{"compound": "RuCu3Zn4", "space_group": "P4/mmm", "method": "r²SCAN", "imaginary dielectric function ε2 (interband only) at 0.5 eV": 61, "imaginary dielectric function ε2 (interband only) at 0.75 eV": 57, "imaginary dielectric function ε2 (interband only) at 1 eV": 49, "imaginary dielectric function ε2 (interband only) at 1.25 eV": 27, "imaginary dielectric function ε2 (interband only) at 1.5 eV": 19, "imaginary dielectric function ε2 (interband only) at 2 eV": 22}
{"compound": "CsRbMgF₄", "space_group": "#107", "method": "r2SCAN shifted to the HSE06 gap", "n(0)": 1.48, "electronic dielectric constant": 2.19, "optical constant n at 589 nm": 1.49, "long-wavelength birefringence": 0.003, "birefringence (λ = 589 nm)": 0.003, "Vd": 95}
{"compound": "YNbO₂(TeO₃)₂", "space_group": "#64", "method": "r²SCAN", "average Bader volume of Y [Å^3]": 12.1, "average Bader volume of Nb [Å^3]": 9.2, "average Bader volume of Te [Å^3]": 17.5, "average Bader volume of O [Å^3]": 13.9}
{"compound": "Zr₂ZnGa₃", "space_group": "#69", "method": "r²SCAN", "unscreened plasma energy of the conduction electrons [eV]": 4.11, "minimum unscreened plasma energy over polarizations [eV]": 2.70, "position of the lowest plasmon resonance [eV]": 16.00, "solar absorptance αs (opaque) [%]": 47, "visible light transmittance of a 10 nm film [%]": 25, "hyperbolic window width [eV]": 0.00}
{"compound": "Si₂Te", "space_group": "#63", "method": "r2SCAN+rVV10", "bulk elastic modulus [GPa]": 38}
{"compound": "CeCdCl₆", "space_group": "#12", "method": "r2SCAN+rVV10", "hole eff. mass (b direction) [m0]": 1.6, "m*h (7° off [101]) [m0]": 1.8, "m*h (7° off [101̄]) [m0]": 5.7}
{"compound": "V₃Cr₂Ru", "space_group": "#123", "method": "r²SCAN", "ε1 at 633 nm": 18, "ε″(633 nm)": 40}
{"compound": "GaCr2O6", "space_group": "P42/mnm", "method": "r2SCAN+U", "unscreened plasma energy of the conduction electrons [eV]": 1.40, "minimum unscreened plasma energy over polarizations [eV]": 1.30, "position of the lowest plasmon resonance [eV]": 10.12, "solar absorptance αs (opaque) [%]": 69, "visible light transmittance of a 10 nm film [%]": 84, "hyperbolic window width [eV]": 0.00}